First-principles data

4H-SiC, vacancy-mediated tellurium diffusion on the silicon sublattice, path: the lowest for long-range travel within one plane, charge +1; DFT-r2SCAN (remark: a rival form or path lies close; the supercell may bias an open shell's anisotropy; not checked against measurements); activation energy for migration under hydrostatic strain, volume change -1.5%: 5.892 eV; activation energy for migration under hydrostatic strain, volume change +1.5%: 5.399 eV; migration energy at -2% biaxial strain in the (001) plane: 6.296 eV; migration energy at +2% biaxial strain in the (001) plane: 5.051 eV; lowest migration barrier over all orientations with uniaxial stress along [100] giving -1% strain: 5.811 eV; lowest migration barrier over all orientations with uniaxial stress along [100] giving +1% strain: 5.524 eV
MnP-type NiSi (Pnma), Ag migration by the vacancy mechanism, path: the lowest for long-range travel, on Ni's site, paired with a vacancy of Ni; DFT-PBEsol (remark: a rival form or path lies close; not checked against measurements); activation energy for migration under hydrostatic strain, volume change -1.5%: 2.703 eV; activation energy for migration under hydrostatic strain, volume change +1.5%: 2.533 eV; migration energy at +2% biaxial strain in the (001) plane: 2.486 eV; Em under [100] uniaxial stress at -1% strain: 2.603 eV; Em under [100] uniaxial stress at +1% strain: 2.621 eV
rutile GeO2 (P42/mnm), Ru migration by the interstitial mechanism, path: the lowest for long-range travel along one line, charge +2; DFT-r2SCAN (remark: a rival form or path lies close; not checked against measurements); activation energy for migration under hydrostatic strain, volume change -1.5%: 2.729 eV; activation energy for migration under hydrostatic strain, volume change +1.5%: 2.511 eV; migration energy at -2% biaxial strain in the (001) plane: 2.669 eV; migration energy at +2% biaxial strain in the (001) plane: 2.682 eV; lowest migration barrier over all orientations with uniaxial stress along [100] giving -1% strain: 2.732 eV; lowest migration barrier over all orientations with uniaxial stress along [100] giving +1% strain: 2.735 eV
m-HfO2, zirconium hopping between interstitial positions, path: the lowest for long-range travel along one line, charge +4; DFT-r2SCAN (remark: a rival form or path lies close; not checked against measurements); activation energy for migration under hydrostatic strain, volume change -1.5%: 2.520 eV; activation energy for migration under hydrostatic strain, volume change +1.5%: 2.204 eV; migration energy at -2% biaxial strain in the (001) plane: 2.211 eV; migration energy at +2% biaxial strain in the (001) plane: 2.431 eV; Em under [100] uniaxial stress at -1% strain: 2.425 eV; Em under [100] uniaxial stress at +1% strain: 2.263 eV
wurtzite GaN, palladium hopping between interstitial positions, path: the lowest for long-range travel within one plane, charge +2; DFT-r2SCAN (remark: a change of spin could lower the barrier; a rival form or path lies close; the supercell may bias an open shell's anisotropy; not checked against measurements); activation energy for migration under hydrostatic strain, volume change -1.5%: 0.694 eV; activation energy for migration under hydrostatic strain, volume change +1.5%: 0.572 eV; migration energy at -2% biaxial strain in the (001) plane: 0.627 eV; migration energy at +2% biaxial strain in the (001) plane: 0.545 eV; lowest migration barrier over all orientations with uniaxial stress along [100] giving -1% strain: 0.626 eV; lowest migration barrier over all orientations with uniaxial stress along [100] giving +1% strain: 0.613 eV
α-Al2O3, copper hopping between interstitial positions, path: the lowest for long-range travel, charge +2; DFT-r2SCAN (remark: the supercell may bias an open shell's anisotropy; not checked against measurements); activation energy for migration under hydrostatic strain, volume change -1.5%: 2.222 eV; activation energy for migration under hydrostatic strain, volume change +1.5%: 1.998 eV; migration energy at -2% biaxial strain in the (001) plane: 2.170 eV; migration energy at +2% biaxial strain in the (001) plane: 2.013 eV; lowest migration barrier over all orientations with uniaxial stress along [100] giving -1% strain: 2.128 eV; lowest migration barrier over all orientations with uniaxial stress along [100] giving +1% strain: 2.092 eV
B4 ZnO, nitrogen hopping between interstitial positions, path: the lowest for long-range travel, charge +1; DFT-r2SCAN (remark: a rival form or path lies close; the supercell may bias an open shell's anisotropy; not checked against measurements); activation energy for migration under hydrostatic strain, volume change -1.5%: 2.715 eV; activation energy for migration under hydrostatic strain, volume change +1.5%: 2.816 eV; migration energy at -2% biaxial strain in the (001) plane: 2.676 eV; migration energy at +2% biaxial strain in the (001) plane: 2.862 eV; lowest migration barrier over all orientations with uniaxial stress along [100] giving -1% strain: 2.747 eV; lowest migration barrier over all orientations with uniaxial stress along [100] giving +1% strain: 2.774 eV
ZrSiO4 (No. 141), magnesium hopping between interstitial positions, path: the lowest for long-range travel along one line, charge +2; DFT-r2SCAN (remark: not checked against measurements); activation energy for migration under hydrostatic strain, volume change -1.5%: 0.355 eV; activation energy for migration under hydrostatic strain, volume change +1.5%: 0.294 eV; migration energy at -2% biaxial strain in the (001) plane: 0.437 eV; migration energy at +2% biaxial strain in the (001) plane: 0.222 eV; lowest migration barrier over all orientations with uniaxial stress along [100] giving -1% strain: 0.392 eV; lowest migration barrier over all orientations with uniaxial stress along [100] giving +1% strain: 0.340 eV
bcc Nb, migration of the niobium vacancy, path: a nearest-neighbour hop; DFT-PBEsol (remark: this method makes the host too soft in shear; an unconfirmed saddle; this method missed its lab check); activation energy for migration under hydrostatic strain, volume change -1.5%: 0.410 eV; activation energy for migration under hydrostatic strain, volume change +1.5%: 0.414 eV; Em at -2% biaxial (110) in-plane strain, most favourable orientation: 0.315 eV; Em at +2% biaxial (110) in-plane strain, most favourable orientation: 0.347 eV; lowest migration barrier over all orientations with uniaxial stress along [100] giving -1% strain: 0.401 eV; lowest migration barrier over all orientations with uniaxial stress along [100] giving +1% strain: 0.400 eV
fluorite-type NiSi2, fluorine hopping between interstitial positions, path: the lowest for long-range travel; DFT-PBEsol (remark: not checked against measurements); activation energy for migration under hydrostatic strain, volume change -1.5%: 1.307 eV; activation energy for migration under hydrostatic strain, volume change +1.5%: 1.080 eV; lowest migration barrier over all orientations with uniaxial stress along [100] giving -1% strain: 1.168 eV; lowest migration barrier over all orientations with uniaxial stress along [100] giving +1% strain: 1.161 eV
α-Ti, vacancy-mediated aluminum diffusion on the titanium sublattice, path: the lowest for long-range travel within one plane; DFT-PBEsol (remark: a rival form or path lies close; this method missed its lab check); activation energy for migration under hydrostatic strain, volume change -1.5%: 0.873 eV; activation energy for migration under hydrostatic strain, volume change +1.5%: 0.849 eV; migration energy at -2% biaxial strain in the (001) plane: 0.931 eV; migration energy at +2% biaxial strain in the (001) plane: 0.747 eV; lowest migration barrier over all orientations with uniaxial stress along [100] giving -1% strain: 0.777 eV; lowest migration barrier over all orientations with uniaxial stress along [100] giving +1% strain: 0.804 eV
ZnGaInO4 (No. 10), arsenic hopping between interstitial positions, with its cations ordered, path: the lowest for long-range travel along one line, charge +3; DFT-r2SCAN (remark: a rival form or path lies close; not checked against measurements); activation energy for migration under hydrostatic strain, volume change -1.5%: 1.496 eV; activation energy for migration under hydrostatic strain, volume change +1.5%: 1.482 eV; migration energy at -2% biaxial strain in the (001) plane: 1.805 eV; migration energy at +2% biaxial strain in the (001) plane: 1.191 eV; Em under [100] uniaxial stress at -1% strain: 1.563 eV; Em under [100] uniaxial stress at +1% strain: 1.433 eV
beta-Si3N4, tin hopping between interstitial positions, path: the lowest for long-range travel along one line, charge 0; DFT-r2SCAN (remark: not checked against measurements); activation energy for migration under hydrostatic strain, volume change -1.5%: 0.065 eV; activation energy for migration under hydrostatic strain, volume change +1.5%: 0.082 eV; migration energy at -2% biaxial strain in the (001) plane: 0.092 eV; migration energy at +2% biaxial strain in the (001) plane: 0.057 eV; Em under [100] uniaxial stress at -1% strain: 0.096 eV; Em under [100] uniaxial stress at +1% strain: 0.084 eV
hexagonal La2O3, vacancy-mediated carbon diffusion on the oxygen sublattice, path: the lowest for long-range travel within one plane, charge 0; DFT-r2SCAN (remark: a rival form or path lies close; not checked against measurements); activation energy for migration under hydrostatic strain, volume change -1.5%: 0.882 eV; activation energy for migration under hydrostatic strain, volume change +1.5%: 0.966 eV; migration energy at -2% biaxial strain in the (001) plane: 0.872 eV; migration energy at +2% biaxial strain in the (001) plane: 0.936 eV; lowest migration barrier over all orientations with uniaxial stress along [100] giving -1% strain: 0.910 eV; lowest migration barrier over all orientations with uniaxial stress along [100] giving +1% strain: 0.937 eV
Ge-I, nickel hopping between interstitial positions, path: the lowest for long-range travel, charge 0; DFT-r2SCAN (remark: an unconfirmed saddle; this method missed its lab check); activation energy for migration under hydrostatic strain, volume change -1.5%: 0.328 eV; activation energy for migration under hydrostatic strain, volume change +1.5%: 0.363 eV; Em at -2% biaxial (001) in-plane strain, most favourable orientation: 0.289 eV; Em at +2% biaxial (001) in-plane strain, most favourable orientation: 0.350 eV; lowest migration barrier over all orientations with uniaxial stress along [110] giving -1% strain: 0.334 eV; lowest migration barrier over all orientations with uniaxial stress along [110] giving +1% strain: 0.357 eV
Mo (No. 229), carbon hopping between interstitial positions, path: the lowest for long-range travel; DFT-PBEsol (remark: this method missed its lab check); activation energy for migration under hydrostatic strain, volume change -1.5%: 1.363 eV; activation energy for migration under hydrostatic strain, volume change +1.5%: 1.315 eV; Em at -2% biaxial (110) in-plane strain, most favourable orientation: 1.298 eV; Em at +2% biaxial (110) in-plane strain, most favourable orientation: 1.399 eV; lowest migration barrier over all orientations with uniaxial stress along [100] giving -1% strain: 1.302 eV; lowest migration barrier over all orientations with uniaxial stress along [100] giving +1% strain: 1.424 eV
zinc-blende SiGe (F-43m), He migration by the interstitial mechanism, an ordered alloy, path: the lowest for long-range travel, charge 0; DFT-r2SCAN (remark: a rival form or path lies close; not checked against measurements); activation energy for migration under hydrostatic strain, volume change -1.5%: 0.736 eV; activation energy for migration under hydrostatic strain, volume change +1.5%: 0.697 eV; Em at -2% biaxial (001) in-plane strain, most favourable orientation: 0.746 eV; Em at +2% biaxial (001) in-plane strain, most favourable orientation: 0.679 eV; lowest migration barrier over all orientations with uniaxial stress along [110] giving -1% strain: 0.703 eV; lowest migration barrier over all orientations with uniaxial stress along [110] giving +1% strain: 0.688 eV
fluorite-type CoSi2 (No. 225), vacancy-mediated magnesium diffusion on the cobalt sublattice, path: the lowest for long-range travel; DFT-PBEsol (remark: not checked against measurements); activation energy for migration under hydrostatic strain, volume change -1.5%: 3.211 eV; activation energy for migration under hydrostatic strain, volume change +1.5%: 3.063 eV; Em at -2% biaxial (001) in-plane strain, most favourable orientation: 3.071 eV; Em at +2% biaxial (001) in-plane strain, most favourable orientation: 2.877 eV; lowest migration barrier over all orientations with uniaxial stress along [100] giving -1% strain: 3.098 eV; lowest migration barrier over all orientations with uniaxial stress along [100] giving +1% strain: 3.092 eV
fcc Pt, boron hopping between interstitial positions, path: the lowest for long-range travel; DFT-PBEsol (remark: this method missed its lab check); activation energy for migration under hydrostatic strain, volume change -1.5%: 1.408 eV; activation energy for migration under hydrostatic strain, volume change +1.5%: 1.268 eV; Em at -2% biaxial (111) in-plane strain, most favourable orientation: 1.161 eV; lowest migration barrier over all orientations with uniaxial stress along [100] giving -1% strain: 1.337 eV; lowest migration barrier over all orientations with uniaxial stress along [100] giving +1% strain: 1.320 eV
fcc Rh, vacancy-mediated silver diffusion on the rhodium sublattice, path: the lowest for long-range travel; DFT-PBEsol (remark: this method missed its lab check); activation energy for migration under hydrostatic strain, volume change -1.5%: 2.108 eV; activation energy for migration under hydrostatic strain, volume change +1.5%: 1.956 eV; Em at -2% biaxial (111) in-plane strain, most favourable orientation: 2.103 eV; Em at +2% biaxial (111) in-plane strain, most favourable orientation: 1.840 eV; lowest migration barrier over all orientations with uniaxial stress along [100] giving -1% strain: 1.981 eV; lowest migration barrier over all orientations with uniaxial stress along [100] giving +1% strain: 1.908 eV
Ta (No. 229), migration of the tantalum vacancy, path: a nearest-neighbour hop; DFT-PBEsol (remark: this method missed its lab check); activation energy for migration under hydrostatic strain, volume change -1.5%: 0.728 eV; activation energy for migration under hydrostatic strain, volume change +1.5%: 0.714 eV; Em at -2% biaxial (110) in-plane strain, most favourable orientation: 0.635 eV; Em at +2% biaxial (110) in-plane strain, most favourable orientation: 0.589 eV; lowest migration barrier over all orientations with uniaxial stress along [100] giving -1% strain: 0.720 eV; lowest migration barrier over all orientations with uniaxial stress along [100] giving +1% strain: 0.718 eV
HfZrO4 (Pc), Cu migration by the interstitial mechanism, an ordered alloy, path: the lowest for long-range travel along one line, charge +1; DFT-r2SCAN (remark: a rival form or path lies close; not checked against measurements); activation energy for migration under hydrostatic strain, volume change -1.5%: 1.194 eV; activation energy for migration under hydrostatic strain, volume change +1.5%: 1.061 eV; migration energy at -2% biaxial strain in the (001) plane: 1.286 eV; migration energy at +2% biaxial strain in the (001) plane: 0.949 eV; Em under [100] uniaxial stress at -1% strain: 1.192 eV; Em under [100] uniaxial stress at +1% strain: 1.065 eV
ZB InP, vacancy-mediated boron diffusion on the indium sublattice, path: the lowest for long-range travel, charge -3; DFT-r2SCAN (remark: this method missed its lab check); activation energy for migration under hydrostatic strain, volume change -1.5%: 2.829 eV; activation energy for migration under hydrostatic strain, volume change +1.5%: 2.609 eV; Em at -2% biaxial (001) in-plane strain, most favourable orientation: 2.810 eV; Em at +2% biaxial (001) in-plane strain, most favourable orientation: 2.601 eV; lowest migration barrier over all orientations with uniaxial stress along [110] giving -1% strain: 2.708 eV; lowest migration barrier over all orientations with uniaxial stress along [110] giving +1% strain: 2.685 eV
β-Ga2O3 (No. 12), vacancy-mediated hafnium diffusion on the gallium sublattice, path: the lowest for long-range travel along one line, charge -2; DFT-r2SCAN (remark: depends on the cell's size; not checked against measurements); activation energy for migration under hydrostatic strain, volume change -1.5%: 2.493 eV; activation energy for migration under hydrostatic strain, volume change +1.5%: 2.445 eV; migration energy at -2% biaxial strain in the (001) plane: 2.174 eV; migration energy at +2% biaxial strain in the (001) plane: 2.677 eV; Em under [100] uniaxial stress at -1% strain: 2.365 eV; Em under [100] uniaxial stress at +1% strain: 2.577 eV